First-principles data

CoBiSr₂O₆ (space group #87) / HSE06 / calculated band gap 2.0 eV
UTh₂Ba₃N₆ (space group #12) / HSE06 / calculated band gap 0.0 eV
ReK₂N₃ (space group #63) / HSE06 / calculated band gap 1.4 eV
lutetium titanate (space group #12) / GW (G₀W₀@r²SCAN) / calculated band gap 6.3 eV
CdPbCaCl₆ (space group #163) / HSE06 / calculated band gap 4.7 eV
Ni6AuZnN2 (space group Fm-3m) / r2SCAN / calculated band gap 0.0 eV
InZn₂PdSr (space group #44) / r2SCAN / calculated band gap 0.0 eV
In₂CeRbCl₆ (space group #146) / HSE06 / calculated band gap 4.4 eV